Simulation summary

Compound; Symmetry; System; Method; Result
N₇OTi₈; Fm3̄m; XPS O 1s signal, reference: IrO2, in space group 136; DFT-r2SCAN; "binding energy from the Fermi level 531.43 eV; binding energy shift 1.43 eV; initial state part of the shift 0.83 eV; screening part of the shift 0.60 eV"
Ti₂ZnN (titanium zinc nitride); R3̄m; XPS N 1s signal; DFT-HSE06; binding energy from the Fermi level 397.19 eV
oP10-B₄Fe; -; XPS B 1s signal, reference: ZrB2, in space group 191; DFT-r2SCAN; "binding energy from the Fermi level 188.35 eV; binding energy shift 0.45 eV; initial state part of the shift 0.68 eV; screening part of the shift -0.23 eV"
Ti₃Si (titanium silicide); P4₂/n; XPS Si 2p signal, reference: silicon, in space group 227; DFT-r2SCAN; "binding energy from the Fermi level 97.66 eV; binding energy shift -1.13 eV; initial state part of the shift -0.86 eV; screening part of the shift -0.28 eV"
Zr₃Rh₇Si₄ (zirconium rhodium silicide); C2/m; XPS Rh 3d signal, reference: rhodium, in space group 225; DFT-r2SCAN; "binding energy from the Fermi level 307.35 eV; binding energy shift 0.15 eV; initial state part of the shift -0.18 eV; screening part of the shift 0.33 eV"
Ba-Ni-Rh-Zn compound Ba₄NiRh₂Zn; P6̄m2; XPS Ni 2p signal, reference: NiAl, in space group 221; DFT-r2SCAN; "binding energy from the Fermi level 851.85 eV; binding energy shift -0.95 eV; initial state part of the shift -0.70 eV; screening part of the shift -0.25 eV"
Ti₇WN₈ (titanium tungsten nitride); Fm3̄m; XPS Ti 2p signal, reference: titanium, in space group 194; DFT-r2SCAN; "binding energy from the Fermi level 454.80 eV; binding energy shift 1.00 eV; initial state part of the shift 1.10 eV; screening part of the shift -0.11 eV"
moncheite (PtTe₂); -; XPS Te 3d5/2 signal; DFT-HSE06; binding energy from the Fermi level 570.16 eV
CoNi₃Si₈ (cobalt nickel silicide); Pm3̄m; XPS Co 2p signal, reference: CoTe2, in space group 164; DFT-r2SCAN; "binding energy from the Fermi level 779.34 eV; binding energy shift 1.28 eV; initial state part of the shift 1.17 eV; screening part of the shift 0.12 eV"
Mo2GaC MAX phase; P63/mmc; Ga 2p core level, reference: gallium, in space group 64; DFT-r2SCAN; "binding energy from the Fermi level 1116.32 eV; binding energy shift -0.08 eV; initial state part of the shift -0.19 eV; screening part of the shift 0.11 eV"
PtAg3; Pm-3m; Pt 4f core level, reference: platinum, in space group 225; DFT-r2SCAN; "binding energy from the Fermi level 70.45 eV; binding energy shift -0.62 eV; initial state part of the shift -1.27 eV; screening part of the shift 0.65 eV"
Pd-Al compound Pd₂Al; Pnma; XPS Al 2p signal, reference: aluminium, in space group 225; DFT-r2SCAN; "binding energy from the Fermi level 72.57 eV; binding energy shift -0.13 eV; initial state part of the shift -0.48 eV; screening part of the shift 0.35 eV"
CaMgRhIn3; Pmma; Ca 2p core level, reference: calcium, in space group 225; DFT-r2SCAN; "binding energy from the Fermi level 345.66 eV; binding energy shift -0.54 eV; initial state part of the shift -0.85 eV; screening part of the shift 0.31 eV"
tetragonal MoSi₂; -; XPS Si 2p signal, reference: silicon, in space group 227; DFT-r2SCAN; "binding energy from the Fermi level 99.42 eV; binding energy shift 0.63 eV; initial state part of the shift 0.92 eV; screening part of the shift -0.28 eV"
D019 Ti3Ga; P63/mmc; Ti 2p core level, reference: titanium, in space group 194; DFT-r2SCAN; "binding energy from the Fermi level 453.42 eV; binding energy shift -0.38 eV; initial state part of the shift -0.36 eV; screening part of the shift -0.01 eV"
Pt2Mo-type Ni₂V; -; XPS V 2p signal, reference: vanadium, in space group 229; DFT-r2SCAN; "binding energy from the Fermi level 512.77 eV; binding energy shift 0.67 eV; initial state part of the shift 0.68 eV; screening part of the shift 0.00 eV"
nevskite (BiSe); P-3m1; Se 3d core level, reference: 2H-NbSe2, in space group 194; DFT-r2SCAN; "binding energy from the Fermi level 54.00 eV; binding energy shift 0.90 eV; initial state part of the shift 0.92 eV; screening part of the shift -0.02 eV"
La-Ru-Zn compound La₂RuZn; P2₁/m; XPS Ru 3d5/2 signal; DFT-HSE06; binding energy from the Fermi level 277.16 eV
CrB-type GeSr; Cmcm; XPS Ge 3d5/2 signal; DFT-HSE06; binding energy from the Fermi level 28.50 eV
Y₂Rh₁₂Si₇ (yttrium rhodium silicide); P3̄; XPS Y 3d signal, reference: yttrium, in space group 194; DFT-r2SCAN; "binding energy from the Fermi level 156.08 eV; binding energy shift 0.28 eV; initial state part of the shift -0.25 eV; screening part of the shift 0.53 eV"
SrPdPtSi₂ (strontium palladium platinum silicide); I4̄m2; XPS Si 2p signal, reference: silicon, in space group 227; DFT-r2SCAN; "binding energy from the Fermi level 99.05 eV; binding energy shift 0.26 eV; initial state part of the shift 0.77 eV; screening part of the shift -0.50 eV"
MoAlB MAB phase; Cmcm; B 1s core level; DFT-HSE06; binding energy from the Fermi level 188.77 eV
Cu₂SnTe₃ (copper tin telluride); Imm2; XPS Cu 2p signal, reference: copper, in space group 225; DFT-r2SCAN; "binding energy from the Fermi level 932.95 eV; binding energy shift 0.25 eV; initial state part of the shift -0.46 eV; screening part of the shift 0.71 eV"
V-phase AlSc₂Si₂; -; XPS Si 2p3/2 signal; DFT-HSE06; binding energy from the Fermi level 99.04 eV